Calculated properties

Q: What does r²SCAN+rVV10 give for the (11-20) face of SrMnF6 (space group R-3m, no. 166) (3.6 Å thin film)?
A: The CBM depth below vacuum is 5.44 eV.

Task: estimate the hybrid DFT (HSE06) result for the (010) surface of Rb2PdO2 (space group Immm) (9.2 Å film).
Answer: CBM depth below vacuum 2.35 eV

Task: estimate the DFT (PBEsol) result for the (001) surface of Na4SnSe4 (space group P-421c) (10.9 Å film).
Answer: CBM depth below vacuum 3.96 eV

Q: What does DFT (r2SCAN) give for the (010) surface of Cs2AgCl7 (space group I4/mmm) (15.1 Å film)?
A: The CBM depth below vacuum is 6.18 eV.

Task: estimate the DFT (PBEsol) result for the (100) face of Mg2Zn3S5 (space group I-4m2, no. 119) (5.8 Å thin film).
Answer: CBM depth below vacuum 3.58 eV

Q: What does r²SCAN+D3(BJ) give for the (010) face of NbVO5 (space group P21/m, no. 11) (5.5 Å thin film)?
A: The CBM depth below vacuum is 4.94 eV.

Q: What does hybrid DFT (HSE06) give for the (111) face of Rb2ZrBr6 (space group Fm-3m, no. 225) (6.1 Å thin film)?
A: The CBM depth below vacuum is 3.11 eV.

Q: What does DFT (PBEsol) give for the (100) face of In3Al2Sb5 (space group Imm2, no. 44) (6.8 Å thin film)?
A: The CBM depth below vacuum is 4.66 eV.

Q: What does DFT (r2SCAN) give for the (110) face of Fr2PdH6 (space group Fm-3m, no. 225) (9.6 Å thin film)?
A: The CBM depth below vacuum is 1.50 eV.

Q: What does DFT (LDA) give for a sheet of Sb6Se4Te5 (space group C2/m, no. 12) (thickness 1 layer)?
A: The CBM depth below vacuum is 4.66 eV.

Task: estimate the hybrid DFT (HSE06) result for a (100) film of KCuO2 (about 9 Å thick, with Na for the outermost K).
Answer: CBM depth below vacuum 3.51 eV

Q: What does N12 give for the (100) surface of Fr4OCl2 (space group I4/mmm) (11.6 Å film)?
A: The CBM depth below vacuum is 1.35 eV.

Task: estimate the optB88-vdW result for the (100) surface of KFeAgF6 (space group C2) (11.8 Å film).
Answer: CBM depth below vacuum 6.82 eV

Q: What does DFT (r2SCAN) give for the (100) face of CsBeF3 (space group P212121, no. 19) (9.6 Å thin film)?
A: The CBM depth below vacuum is 0.40 eV.

Q: What does hybrid DFT (HSE06) give for the (010) face of CsMgTlTe2 (space group C2/m, no. 12) (4.7 Å thin film)?
A: The CBM depth below vacuum is 1.48 eV.

Task: estimate the DFT (PBEsol) result for the (110) face of Cs2Zn2STe2 (space group C2/m, no. 12) (12.4 Å thin film).
Answer: CBM depth below vacuum 1.67 eV

Task: estimate the DFT (r2SCAN) result for the (11-20) face of LaLuO3 (space group P3m1, no. 156) (3.7 Å thin film).
Answer: CBM depth below vacuum 1.32 eV

Q: What does MS-PBEl give for the (10-10) face of NaGeSb (space group P63mc, no. 186) (7.0 Å thin film)?
A: The CBM depth below vacuum is 3.25 eV.

Task: estimate the TM result for the (010) face of SrLaAuSTe2 (space group Cmcm, no. 63) (7.2 Å thin film).
Answer: CBM depth below vacuum 3.03 eV

Task: estimate the hybrid DFT (HSE06) result for the (010) surface of Cd4ZnS4Te (space group Imm2) (8.3 Å film).
Answer: CBM depth below vacuum 3.84 eV

Task: estimate the DFT (LDA) result for a sheet of GaSe.
Answer: CBM depth below vacuum 4.05 eV

Q: What does DFT (LDA) give for a sheet of Ge2SSe (space group Pmc21, no. 26) (thickness of 3 layers) (remark: doubtful)?
A: The CBM depth below vacuum is 3.65 eV.

Q: What does DFT (r2SCAN) give for the (010) surface of Ag2AuGaF6 (space group C2/m) (12.8 Å film)?
A: The CBM depth below vacuum is 4.87 eV.

Task: estimate the DFT (PBEsol) result for the (11-20) surface of Mg4SeTe3 (space group R3m) (8.9 Å film).
Answer: CBM depth below vacuum 3.45 eV